{"compound": "SrAu2Zn2 (100) surface", "space_group": "P4/nmm", "system": "film 4.5 angstroms in thickness", "method": "PET-OMat-S (machine-learned potential)", "surface energy [J m⁻²]": 0.61}